Calculated properties

Calculations on acidic Si-O hydrolysis of Si(OH)$_3$-OGa(OH)$_2$(H$_2$O) (Ga silicate cluster) with H$_3$O⁺(aq) (3 further explicit waters, etchant at 1 mol/L, associative path) with PBE0-D3(BJ)/SMD//B3LYP-D4 (remark: this method missed its lab check; the metal has fewer neighbors than in many solids, so may react far more easily than its film; the metal may hold too few waters; forms with a further bridge, which can be much lower, were left out) yield a free energy of activation ΔG$_{act}$ (25 °C, max. rise from reactants or any prior minimum) of 62.0 kJ/mol and a decadic logarithm of the Eyring–Polanyi rate per bond in s⁻¹ at 25 °C with etchant at 1 mol dm⁻³ of 1.9. Calculations on the reaction of NH$_2$OH, via its O atom, with the SiO$_2$ cluster model Si(OSiH$_3$)$_3$-OH that breaks the Si–O bond in aqueous solution (3 further explicit waters, etchant at 1 mol/L, associative path) with LC-ωPBE-D3(BJ)/SMD//B3LYP-D4 (remark: this method missed its lab check) yield a free energy of activation ΔG$_{act}$ (25 °C, max. rise from reactants or any prior minimum) of 82.7 kJ/mol and a decadic logarithm of the Eyring–Polanyi rate per bond in s⁻¹ at 25 °C with etchant at 1 mol dm⁻³ of -1.7. With PBE0-D3(BJ)/SMD//B3LYP-D4, we obtain for the combined attack of HF and H$_3$O⁺ on an In(OH)$_2$(H$_2$O)-NHIn(OH)$_2$(H$_2$O) cluster representing InN with In–N bond rupture in aqueous medium (3 further explicit waters, etchant at 1 mol/L, its parts already together, a path on which the metal first binds the new group) (remark: this method missed its lab check; the metal has fewer neighbors than in many solids, so may react far more easily than its film; the metal may hold too few waters; ωB97M-V's barriers on metals are below measured ones; forms with a further bridge, which can be much lower, were left out) a free energy of activation ΔG$_{act}$ (25 °C, max. rise from reactants or any prior minimum) of 64.7 kJ/mol and a log10 of the pseudo-first-order Eyring rate constant per bond in s⁻¹ at 25 °C and 1 mol/L preassociated etchant of 1.5. Calculations on the aqueous cleavage of the Hf-O bond of Hf(OH)3-OHf(OH)3 (a cluster model of HfO2) by H3PO4 (3 further explicit waters, etchant at 1 mol/L, a path on which the metal first binds the new group) with ωB97M-V/SMD//B3LYP-D4 (remark: this method missed its lab check; a lower path may exist; the metal has fewer neighbors than in many solids, so may react far more easily than its film; the metal may hold too few waters; ωB97M-V's barriers on metals are below measured ones; forms with a further bridge, which can be much lower, were left out) yield a ΔG‡ at 25 °C (maximum rise in G from the reactants or any prior on- or off-path minimum) of 54.3 kJ/mol and a decadic logarithm of the Eyring–Polanyi rate per bond in s⁻¹ at 25 °C with etchant at 1 mol dm⁻³ of 3.3. With ωB97M-V/SMD//B3LYP-D4, we obtain for the aqueous cleavage of the Si-O bond of Si(OH)-O at a corner of the cube Si8O12, whose other corners bear H (a cluster model of SiO2) by water (3 further explicit waters, in pure water, an alternative to the lowest path found, associative path) (remark: this method missed its lab check) a free energy of activation ΔG$_{act}$ (25 °C, max. rise from reactants or any prior minimum) of 102.3 kJ/mol. With r2SCAN-D4/SMD//B3LYP-D4, we obtain for the aqueous cleavage of the Si-Si bond of Si(SiH3)2(OH)-SiH3 (a cluster model of silicon) by water (helped by F⁻) (3 further explicit waters, etchant at 1 mol/L, direct path with no adduct) (remark: this method missed its lab check) a free energy of activation ΔG$_{act}$ (25 °C, max. rise from reactants or any prior minimum) of 85.0 kJ/mol and a decadic logarithm of the Eyring–Polanyi rate per bond in s⁻¹ at 25 °C with etchant at 1 mol dm⁻³ of -2.1. Calculations on the aqueous oxidation of the Ge-Si bond of Ge(SiH3)(OH)2-SiH3 (a cluster model of SiGe) by HO2⁻ (1 further explicit water, etchant at 1 mol/L, an alternative to the lowest path found, multistep oxidation) with ωB97M-V/SMD//B3LYP-D4 (remark: this method missed its lab check; rough, as a constrained structure stands in for a saddle; with so few waters the separated reactants lie too high, so the etchant seems too reactive; ωB97M-V's barriers for Ge and SiGe are far above those from measured etch rates) yield a free energy of activation ΔG$_{act}$ (25 °C, max. rise from reactants or any prior minimum) of 38.1 kJ/mol. Calculations on aqueous Si-O scission with F⁻ as the etching species (SiF$_3$-OSi(OH)F$_2$ cluster for SiO$_2$) (3 further explicit waters, etchant at 1 mol/L, associative path) with LC-ωPBE-D3(BJ)/SMD//B3LYP-D4 (remark: this method missed its lab check) yield a free energy of activation ΔG$_{act}$ (25 °C, max. rise from reactants or any prior minimum) of 44.6 kJ/mol and a decadic logarithm of the Eyring–Polanyi rate per bond in s⁻¹ at 25 °C with etchant at 1 mol dm⁻³ of 5.0. Calculations on the oxidation of the Si-Si bond in the silicon cluster model Si(SiH$_3$)F$_2$-SiH$_3$ by Cl$_2$ in aqueous solution (3 further explicit waters, etchant at 1 mol/L, multistep oxidation) with r2SCAN-D4/SMD//B3LYP-D4 (remark: this method missed its lab check) yield a free energy of activation ΔG$_{act}$ (25 °C, max. rise from reactants or any prior minimum) of 65.2 kJ/mol and a decadic logarithm of the Eyring–Polanyi rate per bond in s⁻¹ at 25 °C with etchant at 1 mol dm⁻³ of 1.4. With r2SCAN-D4/SMD//B3LYP-D4, we obtain for the aqueous cleavage of the Si-N bond of Si(NHSiH3)2(NH2)-NHSiH3 (a cluster model of silicon nitride) by water (helped by H3PO4) (3 further explicit waters, etchant at 1 mol/L, an alternative to the lowest path found, associative path) (remark: this method missed its lab check; ωB97M-V's Si-N barriers are far below those from measured etch rates) a free energy of activation ΔG$_{act}$ (25 °C, max. rise from reactants or any prior minimum) of 30.0 kJ/mol. With DLPNO-CCSD(T)/CBS//B3LYP-D4 plus ωB97M-V/SMD solvation, we obtain for the aqueous cleavage of the Si-Si bond of SiH(OSiH3)(SiH3)-SiH3 (a cluster model of silicon's native oxide) by water (3 further explicit waters, in pure water, an alternative to the lowest path found, associative path) (remark: this method missed its lab check) a free energy of activation ΔG$_{act}$ (25 °C, max. rise from reactants or any prior minimum) of 123.1 kJ/mol. With ωB97M-V/SMD//B3LYP-D4, we obtain for the Si(NH$_2$)$_2$F-NHSiH$_3$ + HF reaction in water (Si–N bond breaking, silicon nitride cluster model) (3 further explicit waters, etchant at 1 mol/L, associative path) (remark: this method missed its lab check; probably overstates the barrier, as another protonated group would leave first; another path, with a much lower barrier, may be taken instead; ωB97M-V's Si-N barriers are far below those from measured etch rates) a free energy of activation ΔG$_{act}$ (25 °C, max. rise from reactants or any prior minimum) of 55.7 kJ/mol and a decadic logarithm of the Eyring–Polanyi rate per bond in s⁻¹ at 25 °C with etchant at 1 mol dm⁻³ of 3.0. Calculations on NH$_4$⁺-assisted cleavage by F⁻ of the Ge–Si bond in a GeH$_2$(SiH$_3$)-SiH$_3$ cluster representing SiGe in water (3 further explicit waters, etchant at 1 mol/L, its parts already together, direct path with no adduct) with r2SCAN-D4/SMD//B3LYP-D4 (remark: this method missed its lab check; ωB97M-V's barriers for Ge and SiGe are far above those from measured etch rates) yield a free energy of activation ΔG$_{act}$ (25 °C, max. rise from reactants or any prior minimum) of 176.2 kJ/mol and a log10 of the pseudo-first-order Eyring rate constant per bond in s⁻¹ at 25 °C and 1 mol/L preassociated etchant of -18.1. Calculations on the cleavage of the Ga–N bond by aqueous HF$_2$⁻ in the Ga(OH)$_2$(H$_2$O)-NHGa(OH)$_2$(H$_2$O) cluster model of GaN (3 further explicit waters, etchant at 1 mol/L, a path on which the metal first binds the new group) with r2SCAN-D4/SMD//B3LYP-D4 (remark: this method missed its lab check; the metal has fewer neighbors than in many solids, so may react far more easily than its film; the metal may hold too few waters; ωB97M-V's barriers on metals are below measured ones; forms with a further bridge, which can be much lower, were left out) yield a free energy of activation ΔG$_{act}$ (25 °C, max. rise from reactants or any prior minimum) of 58.6 kJ/mol and a decadic logarithm of the Eyring–Polanyi rate per bond in s⁻¹ at 25 °C with etchant at 1 mol dm⁻³ of 2.5. With LC-ωPBE-D3(BJ)/SMD//B3LYP-D4, we obtain for Si-N cleavage by F⁻(aq) + NH$_4$⁺(aq) in Si(OH)$_3$-NH$_2$ (SiN cluster model) (3 further explicit waters, etchant at 1 mol/L, its parts already together, associative path) (remark: this method missed its lab check; ωB97M-V's Si-N barriers are far below those from measured etch rates) a free energy of activation ΔG$_{act}$ (25 °C, max. rise from reactants or any prior minimum) of 44.9 kJ/mol and a log10 of the pseudo-first-order Eyring rate constant per bond in s⁻¹ at 25 °C and 1 mol/L preassociated etchant of 4.9. Calculations on the Si–C bond-breaking reaction of Si(CH$_2$SiH$_3$)$_2$F-CH$_2$SiH$_3$ (a cluster modeling SiC or SiCO) with HF$_2$⁻ in water (3 further explicit waters, etchant at 1 mol/L, direct path with no adduct) with ωB97M-V/SMD//B3LYP-D4 (remark: this method missed its lab check; B3LYP-D4 and ωB97M-V disagree, so the saddle may be misplaced) yield a free energy of activation ΔG$_{act}$ (25 °C, max. rise from reactants or any prior minimum) of 153.7 kJ/mol, a decadic logarithm of the Eyring–Polanyi rate per bond in s⁻¹ at 25 °C with etchant at 1 mol dm⁻³ of -14.1 and a per-bond log_10(k$_{TST}$/L mol⁻¹ s⁻¹) at 25 °C in the dilute limit of -14.1. Calculations on the aqueous cleavage of the Si-O bond of Si(CH3)3-OSi(OH)3 (a cluster model of a silylated oxide or low-k film) by HF with acetic acid (3 further explicit waters, etchant at 1 mol/L, its parts already together, associative path) with LC-ωPBE-D3(BJ)/SMD//B3LYP-D4 (remark: this method missed its lab check) yield a free energy of activation ΔG$_{act}$ (25 °C, max. rise from reactants or any prior minimum) of 94.2 kJ/mol and a log10 of the pseudo-first-order Eyring rate constant per bond in s⁻¹ at 25 °C and 1 mol/L preassociated etchant of -3.7. With ωB97M-V/SMD//B3LYP-D4, we obtain for Hf–N bond cleavage in Hf(OH)$_3$-NH$_2$ (a cluster model of the oxidized hafnium nitride surface) by F⁻ in aqueous solution (3 further explicit waters, etchant at 1 mol/L, a path on which the metal first binds the new group) (remark: this method missed its lab check; the metal has fewer neighbors than in many solids, so may react far more easily than its film; the metal may hold too few waters; ωB97M-V's barriers on metals are below measured ones) a free energy of activation ΔG$_{act}$ (25 °C, max. rise from reactants or any prior minimum) of 45.9 kJ/mol and a decadic logarithm of the Eyring–Polanyi rate per bond in s⁻¹ at 25 °C with etchant at 1 mol dm⁻³ of 4.8. With LC-ωPBE-D3(BJ)/SMD//B3LYP-D4, we obtain for the two-HF pathway for Si–N cleavage of the silicon nitride model cluster Si(NH$_2$)$_2$(OH)-NHSiH$_3$ in water (3 further explicit waters, etchant at 1 mol/L, its parts already together, associative path) (remark: this method missed its lab check; probably overstates the barrier, as another protonated group would leave first; ωB97M-V's Si-N barriers are far below those from measured etch rates) a free energy of activation ΔG$_{act}$ (25 °C, max. rise from reactants or any prior minimum) of 54.3 kJ/mol and a log10 of the pseudo-first-order Eyring rate constant per bond in s⁻¹ at 25 °C and 1 mol/L preassociated etchant of 3.3. Calculations on the splitting by F⁻, with water as the solvent, of the Nb–N bond in the NbO(OH)2-NHNbO(OH)2 cluster used to model the oxidised surface of a nitride of niobium (3 additional explicit water molecules, 1 M etchant, pathway in which the metal first binds the incoming group) with ωB97M-V/C-PCM//B3LYP-D4 (remark: this method missed its lab check; the vibrations don't confirm a saddle; the metal has fewer neighbors than in many solids, so may react far more easily than its film; the metal may hold too few waters; ωB97M-V's barriers on metals are below measured ones; forms with a further bridge, which can be much lower, were left out) yield a free energy of activation ΔG$_{act}$ (25 °C, max. rise from reactants or any prior minimum) of 56.5 kJ/mol and a decadic logarithm of the Eyring–Polanyi rate per bond in s⁻¹ at 25 °C with etchant at 1 mol dm⁻³ of 2.9. Calculations on the aqueous cleavage of the Si-O bond of SiH2(OH)-OSiH3 (a cluster model of hydrogen silsesquioxane) by acid hydrolysis with H3O⁺ (3 further explicit waters, etchant at 1 mol/L, associative path) with PBE0-D3(BJ)/SMD//B3LYP-D4 (remark: this method missed its lab check; probably too high, as the hydronium must stay beside the bond) yield a free energy of activation ΔG$_{act}$ (25 °C, max. rise from reactants or any prior minimum) of 77.6 kJ/mol and a decadic logarithm of the Eyring–Polanyi rate per bond in s⁻¹ at 25 °C with etchant at 1 mol dm⁻³ of -0.8. Calculations on aqueous Si-O scission with F⁻ as the etching species (Si(OSiH$_3$)$_2$(OH)-OH cluster for SiO$_2$) (3 further explicit waters, etchant at 1 mol/L, an alternative to the lowest path found, associative path) with r2SCAN-D4/SMD//B3LYP-D4 (remark: this method missed its lab check) yield a free energy of activation ΔG$_{act}$ (25 °C, max. rise from reactants or any prior minimum) of 74.7 kJ/mol. Calculations on Si-N bond breaking by H2O (NH$_3$-assisted, aqueous, Si3N4 cluster model Si(NHSiH$_3$)$_2$(OH)-NHSiH$_3$) (3 further explicit waters, etchant at 1 mol/L, associative path) with PBE0-D3(BJ)/SMD//B3LYP-D4 (remark: this method missed its lab check; ωB97M-V's Si-N barriers are far below those from measured etch rates) yield a free energy of activation ΔG$_{act}$ (25 °C, max. rise from reactants or any prior minimum) of 66.2 kJ/mol and a decadic logarithm of the Eyring–Polanyi rate per bond in s⁻¹ at 25 °C with etchant at 1 mol dm⁻³ of 1.2. With ωB97M-V/C-PCM//B3LYP-D4, we obtain for the aqueous cleavage of the Si-O bond of Si(OSi(OH)3)2F-OSi(OH)3 (a cluster model of SiO2) by water (3 further explicit waters, in pure water, an alternative to the lowest path found, associative path) (remark: this method missed its lab check) a free energy of activation ΔG$_{act}$ (25 °C, max. rise from reactants or any prior minimum) of 71.4 kJ/mol. With r2SCAN-D4/SMD//B3LYP-D4, we obtain for the aqueous oxidation of the Ge-H bond of GeH(GeH3)2-H (a cluster model of germanium) by H2O2 with HCl (3 further explicit waters, etchant at 1 mol/L, its parts already together, one-step oxidation) (remark: this method missed its lab check; B3LYP-D4 and ωB97M-V disagree, so the saddle may be misplaced; ωB97M-V's barriers for Ge and SiGe are far above those from measured etch rates) a free energy of activation ΔG$_{act}$ (25 °C, max. rise from reactants or any prior minimum) of 74.1 kJ/mol and a log10 of the pseudo-first-order Eyring rate constant per bond in s⁻¹ at 25 °C and 1 mol/L preassociated etchant of -0.2. Calculations on the rupture of the Zr–O linkage of Zr(OH)$_3$–OSi(OH)$_3$ (a molecular model of zirconium silicate) on reaction with HF in water (3 further explicit waters, etchant at 1 mol/L, a path on which the metal first binds the new group) with ωB97M-V/C-PCM//B3LYP-D4 (remark: this method missed its lab check; the metal has fewer neighbors than in many solids, so may react far more easily than its film; the metal may hold too few waters; ωB97M-V's barriers on metals are below measured ones; forms with a further bridge, which can be much lower, were left out) yield a free energy of activation ΔG$_{act}$ (25 °C, max. rise from reactants or any prior minimum) of 74.9 kJ/mol and a decadic logarithm of the Eyring–Polanyi rate per bond in s⁻¹ at 25 °C with etchant at 1 mol dm⁻³ of -0.3. With PBE0-D3(BJ)/SMD//B3LYP-D4, we obtain for the splitting of Ti(OH)$_3$-OTi(OH)$_3$ (model cluster for TiO$_2$) at its Ti–O bond by aqueous HF with two etchant molecules taking part (3 further explicit waters, etchant at 1 mol/L, its parts already together, an alternative to the lowest path found, a path on which the metal first binds the new group) (remark: this method missed its lab check; the metal has fewer neighbors than in many solids, so may react far more easily than its film; the metal may hold too few waters; ωB97M-V's barriers on metals are below measured ones; forms with a further bridge, which can be much lower, were left out) a free energy of activation ΔG$_{act}$ (25 °C, max. rise from reactants or any prior minimum) of 40.8 kJ/mol. With PBE0-D3(BJ)/SMD//B3LYP-D4, we obtain for Ge–Si bond cleavage in Ge(SiH$_3$)(OH)$_2$-SiH$_3$ (SiGe cluster model) by HF with acetic acid in aqueous solution (3 further explicit waters, etchant at 1 mol/L, its parts already together, associative path) (remark: this method missed its lab check; ωB97M-V's barriers for Ge and SiGe are far above those from measured etch rates) a free energy of activation ΔG$_{act}$ (25 °C, max. rise from reactants or any prior minimum) of 139.8 kJ/mol and a log10 of the pseudo-first-order Eyring rate constant per bond in s⁻¹ at 25 °C and 1 mol/L preassociated etchant of -11.7. With ωB97M-V/SMD//B3LYP-D4, we obtain for aqueous Ge-O scission with HF as the etching species (GeCl$_3$-OGeH$_3$ cluster for GeO$_2$) (3 further explicit waters, etchant at 1 mol/L, associative path) (remark: this method missed its lab check) a free energy of activation ΔG$_{act}$ (25 °C, max. rise from reactants or any prior minimum) of 42.9 kJ/mol, a decadic logarithm of the Eyring–Polanyi rate per bond in s⁻¹ at 25 °C with etchant at 1 mol dm⁻³ of 5.3 and a per-bond log_10(k$_{TST}$/L mol⁻¹ s⁻¹) at 25 °C in the dilute limit of 5.3. With ωB97M-V/SMD//B3LYP-D4, we obtain for the aqueous cleavage of the Ge-O bond of GeH2(GeH3)-OH (a cluster model of germanium) by HF with H3O⁺ (3 further explicit waters, etchant at 1 mol/L, its parts already together, associative path) (remark: this method missed its lab check; rough, as its top isn't a saddle) a free energy of activation ΔG$_{act}$ (25 °C, max. rise from reactants or any prior minimum) of 14.3 kJ/mol and a log10 of the pseudo-first-order Eyring rate constant per bond in s⁻¹ at 25 °C and 1 mol/L preassociated etchant of 10.3. Calculations on the Si(NH$_2$)$_3$-N(SiH$_3$)$_2$ + NH$_3$ reaction in water (Si–N bond breaking, silicon nitride cluster model) (3 further explicit waters, etchant at 1 mol/L, an alternative to the lowest path found, associative path) with ωB97M-V/SMD//B3LYP-D4 (remark: this method missed its lab check; ωB97M-V's Si-N barriers are far below those from measured etch rates) yield a free energy of activation ΔG$_{act}$ (25 °C, max. rise from reactants or any prior minimum) of 124.4 kJ/mol. With PBE0-D3(BJ)/SMD//B3LYP-D4, we obtain for the aqueous-phase H$_2$O$_2$ oxidation of the Si-Si bond in Si(OH)$_2$-Si on a silicon (100) surface modeled by an edge of a ten-atom silicon cage with H termination (3 further explicit waters, etchant at 1 mol/L, an alternative to the lowest path found, multistep oxidation) (remark: this method missed its lab check) a free energy of activation ΔG$_{act}$ (25 °C, max. rise from reactants or any prior minimum) of 74.4 kJ/mol.